| Compound | Symmetry | Case | Functional | Remark | Result |
|---|---|---|---|---|---|
| titanium monosilicide (TiSi) | Cmcm, #63 | (010) face, 18.6 Å thick film | HSE | - | workfunction 3.47 eV |
| CdSnZn$_2$Te$_4$(100) | C2/m, #12 | 20.5 Å thick film | GGA-PBEsol | - | surface energy per unit area 0.31 J/m^2 |
| Ta$_2$VFe | P4/mmm, #123 | Pt$_{\mathrm{Fe}}$ center, 1-in-8 replacement | r²SCAN+rVV10 | doubtful | DOS near E$_F$ (about ±0.4 eV) 0.789 states/eV per atom; spin polarization near the Fermi level 13.77 %; total spin moment per cell 2.937 μB; maximum spin magnetic moment on a single atom 1.563 μB |
| 2H-gallium phosphide | - | Ti$_{\mathrm{Ga}}$ center, 1-in-18 replacement | PBEsol+DMFT | - | maximum long-time d-shell magnetic moment in the paramagnetic phase 0.934 μB; largest instantaneous d-shell moment m$_{inst}$ 1.601 μB |
| SrCa$_2$Te$_3$(010) | Immm, #71 | 6.4 Å thick film | HSE03 | - | theoretical electronic band gap 2.65 eV |
| RhWO$_5$ | Pmma, #51 | - | AM05 | - | DOS near E$_F$ (about ±0.4 eV) 0.354 states/eV per atom; spin polarization near the Fermi level 7.11 %; maximum spin magnetic moment on a single atom 0.148 μB |
| ordered PbS$_{0.25}$Se$_{0.5}$Te$_{0.25}$ | P2/m, #10 | Se$_{\mathrm{S}}^{0}$ center, 32-atom simulation cell | LDA | - | theoretical energy separation between the highest filled and lowest empty states 0.073 eV |
| manganese (Mn) | Fm$\bar{3}$m, #225 | Fe$_{\mathrm{Mn}}$ center, 1-in-27 replacement | r²SCAN | - | a-axis lattice constant 3.468 Å; avg. dopant–NN distance (12 neighbors) 2.442 Å; relative variation of the volume per atom -0.195 % |
| Y$_8$C$_3$NS$_4$ | R$\bar{3}$m, #166 | P$_{\mathrm{S}}$ center (site 2 of 2), 1-in-8 replacement | r²SCAN+rVV10+SOC | doubtful: it includes the strain energy of another functional's geometry | substitutional energy 1.87 eV |
| paolovite (Pd$_2$Sn) | - | Al$_{\mathrm{Sn}}$ center, 1-in-8 replacement | r²SCAN | - | a-axis lattice constant 5.700 Å; unit-cell parameter b 4.280 Å; c-axis lattice parameter 8.121 Å; avg. dopant–NN distance (10 neighbors) 2.712 Å; relative variation of the volume per atom -1.736 % |
| Pb$_3$S$_2$Se(010) | P2$_1$/m, #11 | 6.0 Å thick film | HSE | - | surface energy per unit area 0.08 J/m^2 |
| ordered PbS$_{0.625}$Se$_{0.375}$ | P2/m, #10 | Va$_{\mathrm{S}}^{0}$ center (site 4 of 4), 32-atom simulation cell | rSCAN | - | theoretical energy separation between the highest filled and lowest empty states 0.000 eV |
| BaAgBiTe3 | P21/m | (010) surface, 9.0 Å film | GGA-PBEsol | - | ionization energy 4.70 eV |
| Ti4Ga5Sn | P4/m | (110) surface, 13.4 Å film | r²SCAN | - | average nearest-neighbor distance 2.672 Å; vertical distance between the film's topmost and bottommost nuclei 12.30 Å; closest atom–atom distance 2.620 Å |
| MgZrPdCu | F$\bar{4}$3m, #216 | - | r²SCAN | - | a-axis lattice constant 6.448 Å |
| Cd$_2$Mn$_3$O$_8$(110) | C2/m, #12 | 5.0 Å thick film | HISS | not the ground state | ionization energy 7.52 eV |